DFT results

crystal & space group & case & measured & theory & remark & energy of formation [eV per atom] \\
\hline
YScRh2Te2 & P-4m2 & - & - & SCAN+rVV10 & - & -1.25 \\
ordered Sn$_{0.5}$Ge$_{0.5}$Sc$_{2}$Se$_{4}$ & #160 & - & - & DFT (PBEsol) & - & -1.21 \\
Ti4FeAu3 & P4/mmm & - & - & MACE-MPA-0 (machine-learned potential) & - & -0.36 \\
Al$_2$Ga$_3$V$_3$ & Pmmm & - & - & hybrid DFT (HSE06) & - & -0.23 \\
HfLa$_2$N$_2$S$_2$ & I4/mmm & - & - & RPA@r²SCAN & doubtful: it includes the strain energy of another functional's geometry & -2.09 \\
Al$_4$Rh$_4$Ir$_4$In$_3$Cd & P$\bar{4}$3m & - & - & SOGGA & - & -0.51 \\
Zn6SSe2Te3 & Amm2 & - & - & PET-MAD-S 1.6+D3(BJ) (machine-learned potential) & - & -0.71 \\
MnFeHfSn2 & I-4m2 & - & - & DFT (LDA) & - & 0.17 \\
HfBa$_2$OS$_3$ & Immm & - & - & AM05 & - & -2.46 \\
TaRuGe & P-6m2 & - & - & PET-OMAD-S (machine-learned potential) & - & -0.37 \\
Al$_4$Y$_6$CdMg & P4/mmm & - & - & AM05 & doubtful: it includes the strain energy of another functional's geometry & -0.37 \\
Co2RhNi2Al5 & Amm2 & - & - & PET-OMat-S (machine-learned potential) & - & -0.70 \\
AgCu5P & P4/mmm & - & - & vdW-DF2 & - & 0.08 \\
RhNaCl$_6$ & R$\bar{3}$ & - & - & DFT (PBEsol) & - & -0.74 \\
Cr$_2$La$_3$N$_6$ & I4/mmm & spins ferromagnetic & - & DFT (r2SCAN) & - & -1.23 \\
distrontium nitride & R$\bar{3}$m & - & - & RPA@r²SCAN & - & -0.62 \\
Pb$_3$Te$_4$ & R$\bar{3}$m & - & - & rev-vdW-DF2 & - & -0.22 \\
PdFeAs & P4/nmm & - & - & DFT (PBEsol) & - & -0.28 \\
In$_4$Y & P2$_1$/m & - & - & hybrid DFT (HSE06) & doubtful: it includes the strain energy of another functional's geometry & -0.35 \\
SnNb$_2$Se$_6$ & C2/m & - & - & hybrid DFT (HSE06) & doubtful: it includes the strain energy of another functional's geometry & -0.72 \\
V$_2$CTe & P6$_3$/mmc & - & - & MS-PBEl & - & -0.29 \\
Co$_8$W$_2$NbTa & P3m1 & - & - & WC & doubtful: it includes the strain energy of another functional's geometry & -0.13 \\
Sb3Al5PAs7 & Pm & - & - & DFT (r2SCAN) & - & -0.21 \\
orthorhombic UB$_2$C & - & - & - & mBEEF & doubtful: it includes the strain energy of another functional's geometry & -0.26 \\
Al$_4$CuPtEu$_2$ & Amm2 & - & - & SevenNet-l3i5 (machine-learned potential) & - & -0.63 \\
Al$_2$Co$_5$V & R$\bar{3}$m & - & - & DFT (LDA) & doubtful: it includes the strain energy of another functional's geometry & -0.28 \\
YInO$_2$ & Cccm & - & - & MACE-MPA-0 (machine-learned potential) & - & -2.06 \\
RuTiO$_3$ & R3c & - & - & DFT (PBEsol) & - & -2.07 \\
Ca4Ga3Ge & Pmm2 & - & - & DFT (PBEsol) & - & -0.55 \\
Ru$_2$CeSb$_2$ & I4/mmm & - & - & DFT (r2SCAN) & - & -0.53 \\
Hg$_3$S$_2$Se & P$\bar{4}$m2 & P-4m2 order with 22% unlike pairs & - & PET-OMat-S (machine-learned potential) & - & -0.14 \\
zinc monoselenide & R$\bar{3}$m & - & ZnSe (F-43m): formation enthalpy -163 kJ/mol (298 K) & DFT (LDA) & doubtful: it includes the strain energy of another functional's geometry & -0.52 \\